Calculated properties

Task: estimate the RPBE//rev-vdW-DF2 result for RhCl(PF₃)₂* → Rh(PF₃)₂* + Cl* on Rh(111) already carrying 5.1 × 10¹⁴ C₂H₅/cm² (simulation cell of 1.57 nm² in the surface plane) (remark: the barrier may be too high, as the path starts above the reactants' lowest state; no saddle was found on the path; the reactant is unbound in this method, so this means little).
Answer: maximum energy along the proposed reaction path, relative to the adsorbed reactant 0.31 eV

Q: What does HSE06 hybrid DFT give for W on Zn's site with added H near the interface of amorphous HfO2 on amorphous InGaZn4O7 (2.7 Å into the amorphous InGaZn4O7 from interface 1) (remark: one site in one model; one charge is only metastable; the glass itself may hold the carrier; includes a wider rearrangement of the stack; an unsure charge correction; its depth differs with its charge; not checked against measurements)?
A: The (+4/+3) charge transition level above the a-InGaZn₄O₇ VBM is 2.60 eV and the (+4/+2) charge transition level above the a-InGaZn₄O₇ VBM is 2.57 eV.

Task: estimate the ωB97X-D3(BJ) result for gaseous TaH2I3.
Answer: permanent dipole moment 0.77 D

Q: What does LAK + Landauer transport give for the F-decorated (112̄3)[11̄00] symmetric tilt grain boundary in hcp Ru (substitutional at Ru site, 3.63 solute atoms/nm²) (remark: the same calculation in r2SCAN missed its lab check on pure metals' clean boundaries; the solute changed the boundary's structure; may not be converged)?
A: The segregation-induced change in GB specific resistance is 0.167 fΩ m², the specific resistance is 0.824 fΩ m², the average reflection probability R is 59.0 % and the Landauer conductance per unit area is 0.7160 ×10¹⁵ S/m².

Task: estimate the r2SCAN+rVV10 result for a gain peak (mostly the bend of OH bonded to Mo) in the infrared difference spectrum (after less before, reacting groups only, field normal to the surface, 20 cm-1 line width) of the step O-MoO2Cl* + H2O → O-MoO2(OH)* + HCl (earlier: MoO2Cl2 binds at O-H and loses Cl as HCl) on amorphous InGaZnO₄ surface carrying 6.9 × 10¹⁴ OH/cm² (lateral cell size 1.2 nm²) (remark: such values missed their lab check in r2SCAN+rVV10; one small patch, and a learned potential made the glass; the product may have lower forms).
Answer: ω_harm 1149 cm-1

Q: What does LAK on r2SCAN geometries give for an O atom (bonded to 3 In and 1 Zn; 2.98 Å from the defect) at interstitial H (charge +1; as a hydroxyl; nearest metals Zn at 2.2 Å, In at 2.6 Å, In at 2.7 Å, In at 2.7 Å and In at 2.9 Å) in indium zinc oxide (amorphous, 1 In per 1 Zn) (remark: such values missed their lab check; a learned potential made the glass)?
A: The C_Q(¹⁷O) is 3.19 MHz.

Task: estimate the rev-vdW-DF2 result for NO bound to the Si-terminated (210) face of HfSi (unit cell with b < c < a).
Answer: d_min(N–Si), adsorbate N to surface Si 1.82 Å, d_min(N–Hf), adsorbate N to surface Hf 2.14 Å, d_min(O–Hf), adsorbate O to surface Hf 2.02 Å and N-O bond length of the adsorbed species 1.44 Å

Task: estimate the r2SCAN meta-GGA result for the F-for-O substitution in amorphous In-Zn oxide with 2 In to every 1 Zn (O site originally coordinated by four In atoms at 2.10, 2.18, 2.26 and 2.26 Å) (remark: a learned potential made the glass; not checked against measurements; one site in one model).
Answer: Fermi level, counted upwards from the conduction band minimum, at which the ion takes two electrons and parts into a neutral O vacancy and a distant ion (charge +1) 1.03 eV

Q: What does transition-state theory on r2SCAN+rVV10 give for the etch step NF3(g) → F (on 1 Zn) + NF2 (on 1 S) (NF3 breaking its N-F bond) on zinc-blende-structure ZnS(110), clean (lateral cell area of 1.22 nm²) (remark: not checked against measurements)?
A: The base-10 logarithm of the forward rate per unoccupied site in s⁻¹, from the gas at 1 Torr, 25 °C is 0.5, the base-10 logarithm of the forward rate per unoccupied site in s⁻¹, from the gas at 1 Torr, 250 °C is 1.0, the base-10 logarithm of the forward rate per unoccupied site in s⁻¹, from the gas at 1 Torr, 600 °C is 1.5, the log10 of the rate coefficient in s⁻¹ for crossing the activation barrier from the adsorbed state, 25 °C is 6.9, the log10 of the rate coefficient in s⁻¹ for crossing the activation barrier from the adsorbed state, 250 °C is 9.0 and the log10 of the rate coefficient in s⁻¹ for crossing the activation barrier from the adsorbed state, 600 °C is 10.2.

Task: estimate the RPBE result for interstitial C at the coincidence interface of Si-terminated NiSi2(111) with N-terminated TiN(111) (one solute atom per 0.88 nm², matched at 7:12 surface cells, rotated by 10.9°, TiN strained by -2.8% and -2.8%) (remark: the same calculation in r2SCAN missed its lab check; an idealized interface, with no sites tried inside the TiN; the conductor would break within itself first; the fracture surfaces are metastable).
Answer: Rice-Wang ΔW_sep per solute, solute retained on the cleaved TiN surface (< 0 embrittling) -0.91 eV

Q: What does optB88-vdW//rev-vdW-DF2 give for the reaction chd* → cyclo[CH2CHCHCHCHCH]* + H* on Mo(110) precovered with 10.7 CO per nm² (1.12 nm² cell, chd: 1,3-cyclohexadiene) (remark: the same calculation in rev-vdW-DF2 missed its lab check on clean surfaces' barriers)?
A: The transition-state energy relative to the adsorbed reactant is 1.14 eV.

Q: What does r2SCAN+rVV10 give for the etch step ClF3(g) → Cl (on 1 Zr) + 3 F (each on 1 Zr) (ClF3 breaking its Cl-F bond) on clean ZrN(100) (lateral cell area of 1.36 nm²)?
A: The zero-point energy correction to the reaction energy, from separated reactants to product is -0.01 eV.

Task: estimate the r2SCAN+rVV10 result for polar o-HfO₂ with 12.5% of the cations replaced by Sc and 3.12% of the O sites left vacant as compensation ((111) film with ε_xx = ε_yy = -2% in the film plane, one Hf₂₈Sc₄O₆₂ SQS supercell, homogeneous reversal via space group Pbcm, O atoms traversing the cation planes) (remark: not checked against measurements; includes an atom's hop to another site).
Answer: polarisation switching barrier 164.2 meV per formula unit, energy of the switched state referenced to the as-built state, dopants staying on the same sites 7.0 meV per formula unit, half of the polarisation reversal 2P_s along the c-axis 72.2 μC/cm² and spontaneous polarization in the film thickness direction 43.1 μC/cm²

Q: What does RPBE on r2SCAN geometries give for the recoil ejection of Cu from the surface of Cu(100) without adsorbates (kick 25° from the outward normal at a random open azimuth to the outermost Cu, which has 8 Cu–Cu bonds to the surface, 1.01 nm² cell at 0 K) (remark: the same calculation in r2SCAN missed its lab check on differences between elements' cohesive energies)?
A: The vertical dissociation energy for removing a neutral copper atom at fixed geometry is 3.43 eV.

Task: estimate the RPBE//r2SCAN+rVV10 result for the reaction Si2H6(g) → SiH3* + SiH3* (dissociative adsorption; SiH3 goes to the In adatom and SiH3 to the In rest atom) at an adatom and the nearest rest atom (bare In and bare In) on clean InN(0001)-2×2 with In adatoms (1.30 nm² cell) (remark: r2SCAN+rVV10 missed its lab check on barriers; a lower path may exist; its electronic state is in doubt; the surface has already gained unpaired spins).
Answer: ΔE‡ (from the adsorbed state) 0.94 eV and overall energy barrier (largest rise from any state to a later one) 1.06 eV

Q: What does r2SCAN+rVV10 on rescaled PBEsol geometries give for the Co(404̄1) surface (space group P6₃/mmc) (unreconstructed stepped surface, (101̄0) terraces with closely spaced top two planes, PBEsol minimum-energy edge termination with 8-fold coordinated Co as its least coordinated atom) (remark: not checked against measurements)?
A: The surface energy σ is 2.78 J/m².
Measurements on Co (Fm-3m) find a mean surface energy of 2.282 J/m² (high temperature, near melting point).